{"formula": "CaLaFe2O6", "sg": "R32", "xc": "r2SCAN", "density of states within about 0.4 eV of the Fermi level [states/eV per atom]": 0.224, "spin polarisation near the Fermi level [%]": -2.09, "largest spin moment on one atom [μB]": 3.607}
{"formula": "ordered Ga0.5Al0.5Sb", "sg": "I-42d", "case": "Hg(Al), substitution level 1/10", "xc": "optB86b-vdW", "computed widest gap near the Fermi level [eV]": 0.518, "computed gap between filled and empty levels [eV]": 0.000}
{"formula": "Ag3 Pt2", "sg": "I4/mmm", "xc": "mBEEF", "density of states within about 0.2 eV of the Fermi level [states/eV per atom]": 0.444}
{"formula": "B1 S2 Se1 Y4", "sg": "Cmmm", "xc": "PBEsol", "longitudinal speed of sound in a polycrystal [km/s]": 5.816, "transverse speed of sound in a polycrystal [km/s]": 3.460, "elastic Debye temperature [K]": 415.1}
{"formula": "Al6BP7", "sg": "R3m", "case": "Se substituting for P (site 4 of 7), 1 in 21", "xc": "BEEF-vdW", "remark": "doubtful: it includes the strain energy of another functional's geometry", "substitution energy [eV]": 0.91}
{"formula": "N1 Ni2 Si2 Sr1", "sg": "I4/mmm", "xc": "PET-OMat-S (machine-learned potential)", "elastic constant C44 [GPa]": 61.15, "Poisson's ratio (Hill average)": 0.305, "longitudinal speed of sound in a polycrystal [km/s]": 6.163, "transverse speed of sound in a polycrystal [km/s]": 3.263, "elastic Debye temperature [K]": 443.3}
{"formula": "RbCaCl3", "sg": "R3c", "case": "neutral Rb vacancy, 30-atom cell, from the pure elements", "xc": "PBEsol+D3", "remark": "doubtful: it includes the strain energy of another functional's geometry", "defect formation energy [eV]": 6.21}
{"formula": "Sr2Ni4SnSb3", "sg": "P-4m2", "case": "neutral Ni vacancy (site 2 of 3), 30-atom cell, from the pure elements", "xc": "r2SCAN+rVV10", "defect formation energy [eV]": 0.22}
{"formula": "Al3 Ru4 Ti1", "sg": "I4/mmm", "case": "Co(Ru), substitution level 1/16", "xc": "SevenNet-l3i5 (machine-learned potential)", "substitution energy [eV]": 0.15}
{"formula": "Pd2Si", "sg": "P31m", "case": "W substituting for Pd (4-fold site), 1 in 18", "xc": "PBEsol", "substitution energy [eV]": 3.04}
{"formula": "Sr5Ga5Bi", "sg": "P-6m2", "xc": "HSE06", "density of states within about 0.4 eV of the Fermi level [states/eV per atom]": 0.205}
{"formula": "Ta2 V3 W1", "sg": "R-3m", "case": "neutral vanadium antisite on the W site, 24-atom supercell, referenced to the pure elements", "xc": "r2SCAN", "defect formation energy [eV]": 0.30}